Calculated properties

Experiment gives undoped HgS (cinnabar (alpha), P3121) a band gap of 2.1 eV (direct). Within r²SCAN+rVV10, an Ir dopant on a Hg site in α-mercury sulfide (1/12 substitution) is found to have a computed maximum bandgap in the neighbourhood of the Fermi energy of 0.691 eV and a computed E_gap (HOMO-LUMO) of 0.691 eV.
Sr substituting for Ba in BaMgAg2In2 (C2/m) (1 in 4) was studied in SOGGA, where its density of states within about 0.4 eV of the Fermi energy equals 0.495 states/eV per atom.
a (111)-oriented L12-ordered CoPt3 surface (4.4 Å thick) was studied in DFT-r2SCAN, where its work function φ equals 5.38 eV.
Within DFT-PBEsol, the (101) surface of Nb2Si (I4/mcm) (5.9 Å film) is found to have a density of states within about 0.2 eV of the Fermi energy of 0.883 states/eV per atom.
Within DFT-r2SCAN, a Ru dopant on a Fe site in FeRhNi6 (P4/mmm, no. 123) (1/4 substitution) (remark: doubtful: it includes the strain energy of another functional's geometry) is found to have a substitution energy of 0.91 eV.
Within GW (G0W0 from r²SCAN), Li3RuO4 (P2/c, no. 13) is found to have a computed maximum bandgap in the neighbourhood of the Fermi energy of 2.565 eV and a computed E_gap (HOMO-LUMO) of 2.565 eV.
Ta substituting for Cd in Ag2CdSiS4 (Pmn21) (1 in 4) was studied in r²SCAN+D3(BJ), where its total spin moment m_s of the cell equals 0.926 Bohr magnetons and its largest on-site spin moment equals 0.282 Bohr magnetons.
Within DFT-PBEsol, a Pb dopant on an Al site in TaCo2Al (Fm-3m, no. 225) (1/8 substitution) is found to have a unit-cell parameter a of 5.928 Å, an average nearest-neighbor distance at the 8-coordinate dopant site of 2.651 Å and a ΔV_atom/V_atom of 2.011 %.
RuCrO4 (Cmmm) was studied in r²SCAN+rVV10 (remark: doubtful), where its formation energy equals -1.74 eV atom⁻¹.
The (11-20) surface of RbScS2 (R-3m) (11.4 Å film) was studied in TASK, where its electron affinity (EA) equals 1.50 eV.
Within BLYP, Ti2NbMoFe2 (C2/m, no. 12) is found to have a density of states within about 0.4 eV of the Fermi energy of 1.094 states/eV per atom.
Within r²SCAN+D3(BJ)+SOC, HfNb2Sn (P21/m) (remark: doubtful: it includes the strain energy of another functional's geometry) is found to have a formation energy of -0.23 eV atom⁻¹.